DFT results

We ran PET-OMat-S (machine-learned potential) on cubic MgAg4Sn (F-43m, cubic) (remark: without LO-TO splitting) and found that its highest-frequency Γ mode without LO–TO splitting is 238 cm⁻¹.
When monoclinic Y4Ag4Se3STe4 (Pm, monoclinic) (shear strain of +3.6% between the [001] and [010] directions) is calculated with HSE06, the average nearest-neighbor distance is 2.813 angstrom, the minimum first-shell coordination distance d_min of Se is 2.762 angstrom and the maximum distance from Se to its first-shell neighbors is 3.414 angstrom.
We ran HSE06 on Ti4VC2N3 (R3m) and found that its calculated VBM–CBM gap is 0.0 eV.
When monoclinic Sc2ZrTaN4 (P2/m, monoclinic) (+1.5% [001] uniaxial strain) is calculated with r2SCAN, the cell volume per atom is 11 Å³/atom.
We ran HSE06 on HfMo2N2 (Immm) and found that its calculated VBM–CBM gap is 0.0 eV.
When FeCo10Ni (Pmm2) (at 5 GPa) is calculated with HSEsol, the electronic DOS in a window of about ±0.4 eV centered on the Fermi energy is 0.318 states/eV per atom, the near-E_F spin polarization is -37.53 % and the maximum local spin moment is 3.091 μB.
When GeSn8C (R3m) is calculated with MS-PBEl (remark: doubtful: it includes the strain energy of another functional's geometry), the formation energy from the elements is 0.4 eV per atom.
When SiC (cubic, F-43m) at ambient pressure is measured, the smallest direct gap is 6.0 eV (300 K). When 21R-SiC (at a pressure of 8 GPa) is calculated with HSE06, the calculated minimum direct energy gap is 3.990 eV.
We ran PBEsol on monoclinic TiV3Co4Si4 (Pm, monoclinic) and found that its cell volume per atom is 12 Å³/atom.
We ran HSE06 on rhombohedral Ta3W5 (R32, rhombohedral) and found that its calculated VBM–CBM gap is 0.0 eV.
In the lab, UBi (Fm-3m) shows an ordered moment of 3 μB (for U, neutron diffraction). We ran PBEsol+SOC on UBi (Fm-3m) and found that its electronic DOS in a window of about ±0.2 eV centered on the Fermi energy is 3.178 states/eV per atom, its maximum local spin moment is 2.088 μB and its maximum absolute local orbital moment is 3.455 μB.
When monoclinic WSSe (Pm, monoclinic) is calculated with r²SCAN+D3(BJ), the formation energy from the elements is -0.8 eV per atom.
When orthorhombic CdHgZn3Se5 (Imm2, orthorhombic) (+1% isotropic strain within the (001) plane) is calculated with r2SCAN, the hole effective mass m_h* harmonically averaged over directions is 0.218 m_0, the strain energy is 0.701 meV per atom and the mean in-plane stress σ_∥ (positive = tensile) is 0.582 GPa.
When rhombohedral Be2Zn3S3Te2 (R3m, rhombohedral) (shear strain of +5.4% between the [0001] and [1-100] directions) is calculated with DD-r²SCANH, the calculated minimum direct energy gap is 1.923 eV.
We ran GAM on cubic BaSrCrNbO6 (F-43m, cubic) (FM spin arrangement) and found that its calculated VBM–CBM gap is 1.0 eV.
Experimentally, unstrained ScCuO2 (phase not stated) has an optical gap of 3.3 eV. We ran GLLB-SC on hexagonal delafossite ScCuO2 (+0.75% [0001] uniaxial strain) and found that its calculated VBM–CBM gap is 4.3 eV.